Calculated properties

rhombohedral HgCdSSe (space group R3m) was studied in PET-OMat-S (machine-learned potential), where its formation energy from the elements equals -0.40 eV/atom.

rhombohedral HgMgSeTe (space group R3m) was studied in LDA, where its formation energy from the elements equals -0.62 eV/atom.

rhombohedral Al₂AsBi (space group R3m) was studied in PBE, where its formation energy from the elements equals -0.14 eV/atom.

tetragonal GaBiO₂Te (space group I4mm) was studied in LDA (remark: doubtful: it includes the strain energy of another functional's geometry), where its formation energy from the elements equals -1.03 eV/atom.

InSc2N3 (space group P-3m1) was studied in MACE-MPA-0+D3(BJ) (machine-learned potential), where its formation energy from the elements equals -1.35 eV/atom.

Within LDA, CdZnO2 (space group Pmc21) is found to have a formation energy from the elements of -1.50 eV/atom.

Within PET-OMAD-S+D3(BJ) (machine-learned potential), tetragonal tin(IV) sulfide (SnS₂) (space group I-42d) is found to have a formation energy from the elements of -0.44 eV/atom. Experiment gives SnS2 (berndtite, P-3m1) a formation enthalpy of -153.6 kJ/mol, or -0.53049 eV/atom (298 K).

Sc4InN5 (space group I4/mmm) was studied in PBE, where its formation energy from the elements equals -1.50 eV/atom.

TaVN2 (space group P4/mmm) was studied in revTPSS (remark: doubtful), where its formation energy from the elements equals -1.01 eV/atom.

trigonal RbAu₃Se₂ (space group P-3m1) was studied in PBE, where its formation energy from the elements equals -0.46 eV/atom.

Within rSCAN, SrCaNi4As4 (space group C2/m) (remark: doubtful: it includes the strain energy of another functional's geometry) is found to have a formation energy from the elements of -0.73 eV/atom.

trigonal WSi₃C₄ (space group P3m1) was studied in r²SCAN, where its formation energy from the elements equals -0.09 eV/atom.

Within PET-OMAD-S (machine-learned potential), cubic molybdenum mononitride (MoN) (space group F-43m) (remark: doubtful: it includes the strain energy of another functional's geometry) is found to have a formation energy from the elements of -0.22 eV/atom. Experimentally, MoN (phase not stated) has a formation enthalpy of -17 kcal/mol.

Within PBE, orthorhombic CTi₂O₆ (space group C222) is found to have a formation energy from the elements of -2.34 eV/atom.

Within r²SCAN, trigonal AuCrSe₂ (space group P-3m1) (remark: doubtful: it includes the strain energy of another functional's geometry) is found to have a formation energy from the elements of -0.32 eV/atom.

monoclinic ordered NbAs₀.₂₅P₀.₇₅ (space group Cc) (Cc-type order, 38% pairs of dissimilar atoms) was studied in PET-MAD-S 1.6 (machine-learned potential), where its formation energy from the elements equals -1.03 eV/atom.

Ga2PAs (space group F-43m) was studied in LDA (remark: doubtful: it includes the strain energy of another functional's geometry), where its formation energy from the elements equals -0.34 eV/atom.

Within revTPSS, monoclinic Mg₁₀TlPb (space group C2) (remark: doubtful: it includes the strain energy of another functional's geometry) is found to have a formation energy from the elements of -0.03 eV/atom.

rhombohedral LaBiIn₂O₆ (space group R32) was studied in PBE (remark: doubtful: it includes the strain energy of another functional's geometry), where its formation energy from the elements equals -1.86 eV/atom.

cubic cobalt monosilicide (CoSi) (space group Fm-3m) was studied in WC (remark: doubtful: it includes the strain energy of another functional's geometry), where its formation energy from the elements equals 0.04 eV/atom. In the lab, CoSi (cubic, P213) shows a formation enthalpy of -100.5 kJ/mol.

rhombohedral Y₃InN₄ (space group R-3m) was studied in PBEsol (remark: doubtful: it includes the strain energy of another functional's geometry), where its formation energy from the elements equals -1.38 eV/atom.

Zr2Ti3N5 (space group I4/mmm) was studied in MACE-MPA-0 (machine-learned potential), where its formation energy from the elements equals -1.70 eV/atom.

Within PBEsol, tetragonal Ca₂ZrTaO₆ (space group P4/mmm) is found to have a formation energy from the elements of -3.03 eV/atom.

Within r²SCAN, CrSBr (space group Pmmn) (remark: doubtful: it includes the strain energy of another functional's geometry) is found to have a formation energy from the elements of -1.16 eV/atom.